DFT results

1. SnGaIr2Sr (P4/nmm), neutral C interstitial, 30-atom cell, from the pure elements: DFT (LDA) (remark: doubtful: it includes the strain energy of another functional's geometry) E_f 1.82 eV
2. SnRh3 (P63/mmc), neutral Sn on the Rh site, 24-atom cell, Sn-rich: SCAN (remark: doubtful: it includes the strain energy of another functional's geometry) E_f -0.28 eV
3. In7N2PAs4 (Imm2), neutral P on the In site (site 1 of 7), 28-atom cell, from the pure elements: DFT (LDA) (remark: doubtful: it includes the strain energy of another functional's geometry) E_f 0.34 eV
4. InGa6Sb7 (P1), neutral In-on-Ga antisite (site 1 of 6), 28-atom cell, from the pure elements: PBEsol+D3(BJ) (remark: doubtful: it includes the strain energy of another functional's geometry) E_f 0.14 eV
5. ZnPd2LaMg (I-4m2), neutral Mg on the Zn site, 25-atom cell, from the pure elements: hybrid DFT (HSE06) (remark: doubtful: it includes the strain energy of another functional's geometry) E_f 0.08 eV
6. Yb5Cu2Cd (I4/mcm), neutral Cd vacancy, 32-atom cell, from the pure elements: hybrid DFT (HSE06) (remark: doubtful: it includes the strain energy of another functional's geometry) E_f 1.13 eV
7. AlMo2Ti3 (P4/mmm), neutral Ti on the Mo site, 24-atom cell, from the pure elements: PET-MAD-S 1.6 (machine-learned potential) E_f 0.38 eV
8. K2MgCoH6 (P-3), neutral K interstitial, 30-atom cell, from the pure elements: DFT (r2SCAN) (remark: doubtful: the cells may be in different spin or electronic states, so their differences needn't come from the stated change) E_f 1.31 eV
9. Cu5AgPd2 (I4/mmm), neutral Ag vacancy, 32-atom cell, from the pure elements: DFT-PBEsol E_f 1.18 eV
10. Y3ScIr4 (P4/mmm), neutral Ir-on-Sc antisite, 32-atom cell, from the pure elements: hybrid DFT (HSE06) (remark: doubtful: it includes the strain energy of another functional's geometry) E_f 4.19 eV
11. ordered InP0.75Sb0.25 (P1), neutral In vacancy (site 1 of 4), 32-atom cell, from the pure elements: PBEsol+D3(BJ) (remark: doubtful: it includes the strain energy of another functional's geometry) E_f 2.43 eV
12. PdPt8Ca2Sr (C2/m), neutral Pd on the Pt site (7-fold site), 36-atom cell, from the pure elements: PET-MAD-S 1.6 (machine-learned potential) E_f 0.33 eV
13. Y5C (R-3m), neutral interstitial C, 24-atom cell, Y-rich: DFT (LDA) (remark: doubtful: it includes the strain energy of another functional's geometry) E_f 0.06 eV
14. BaNi4Ga6 (P-6m2), neutral Ni vacancy (8-fold site), 33-atom cell, from the pure elements: hybrid DFT (HSE06) (remark: doubtful: it includes the strain energy of another functional's geometry) E_f 1.17 eV
15. PtCrMo2N (P4/mmm), neutral Mo vacancy, 30-atom cell, from the pure elements: r²SCAN+rVV10 (remark: doubtful: it includes the strain energy of another functional's geometry) E_f 1.12 eV
16. ordered In0.25Ga0.25Al0.5P (Pmm2), neutral In on the Al site, 64-atom cell, from the pure elements: DFT (r2SCAN) E_f 0.82 eV
17. cesium sodium bismuth chloride (Fm-3m), neutral Cs vacancy, 30-atom cell, from the pure elements: r²SCAN+D4 E_f 5.72 eV
18. ZnCu3Ca2 (Fmmm), neutral Zn on the Cu site (site 1 of 2), 36-atom cell, from the pure elements: PET-OMAD-S (machine-learned potential) E_f -0.31 eV
19. Pt3RhCa2Si4 (P-4m2), neutral Si vacancy (site 1 of 3), 40-atom cell, from the pure elements: r²SCAN+SOC (remark: doubtful: it includes the strain energy of another functional's geometry) E_f 1.27 eV
20. SrMg6Al2 (P4/mmm), neutral B interstitial, 72-atom cell, from the pure elements: OFR2 (remark: doubtful: it includes the strain energy of another functional's geometry) E_f 0.96 eV
21. GaIn6As6Sb (P1), neutral interstitial As, 28-atom cell, from the pure elements: hybrid DFT (HSE06) (remark: doubtful) E_f 2.87 eV
22. Rh3Ge2 (P-3m1), neutral Ge vacancy, 30-atom cell, Ge-rich: MACE-MPA-0 (machine-learned potential) E_f 2.56 eV
23. ZnK2O2 (Ibam), neutral Kr interstitial, 30-atom cell, from the pure elements: DFT (LDA) (remark: doubtful: it includes the strain energy of another functional's geometry) E_f 2.03 eV
24. La5Si2Te (Fmmm), neutral Si on the Te site, 32-atom cell, from the pure elements: DFT (r2SCAN) (remark: doubtful: this method may have relaxed the cell to another structure than the given one) E_f 1.97 eV